- HfSn4S8Se2 (C2/m), (001) biaxial strain, ε = +3%: rev-vdW-DF2 volume 24 Å³ per atom
- AuGa2PSe2 (I-4m2): DFT-LDA volume 22 Å³ per atom
- Pd3Ni2 (C2/c), spins ferromagnetic: GGA-PBEsol volume 13 Å³ per atom
- ordered Mg0.5Cd0.5S (P3m1): HSEsol volume 23 Å³ per atom
- ordered Rb0.5K0.5P3 (P4/nbm): GGA-PBEsol volume 30 Å³ per atom
- Sn7Si4C3 (R3m): PET-OMat-S (machine-learned potential) volume 22 Å³ per atom
- ZrTa3Zn2 (Fmm2): GGA-PBEsol volume 17 Å³ per atom
- In4GaN2As3 (Cm): GGA-PBEsol volume 21 Å³ per atom
- MgAt2 (I-42d): HSE volume 48 Å³ per atom
- InGaAl4Bi4P2 (Cm): r²SCAN volume 29 Å³ per atom
- YGeSi (Cmcm): GGA-PBEsol volume 20 Å³ per atom
- Sr2Bi2O7 (Imma): SevenNet-0 (machine-learned potential) volume 16 Å³ per atom
- NbMoCo8Al2 (P3m1): r²SCAN (remark: doubtful) volume 12 Å³ per atom
- FePt3Ni12 (P4/mmm), at 8 GPa: MACE-MPA-0 (machine-learned potential) volume 12 Å³ per atom
- TaWS5 (C2/c), at a pressure of 4.5 GPa: r²SCAN volume 20 Å³ per atom
- MgCd4O5 (I4/m): GGA-PBEsol volume 12 Å³ per atom
- Sr6Pt2Au (P-31m), (0001) biaxial strain, ε = +1.2%: GGA-PBEsol volume 38 Å³ per atom
- Ag2PdAuSn2 (P4/nmm): r²SCAN volume 19 Å³ per atom
- Sc2Pt8P (P4/mmm): GGA-PBEsol volume 15 Å³ per atom
- Sc2CoNiZn2 (Pmma): PET-OMat-S (machine-learned potential) volume 15 Å³ per atom
- Y3Sc2Al2N7 (I4/mmm): PET-OMat-S+D3(BJ) (machine-learned potential) volume 12 Å³ per atom
- YRu (Pm-3m): HSE volume 19 Å³ per atom
- Pb2HfTiO6 (P4/mmm), P4/mmm chemical order, 33% hetero-pairs: r²SCAN volume 13 Å³ per atom
- Zr3Se (Cmcm): HSE volume 21 Å³ per atom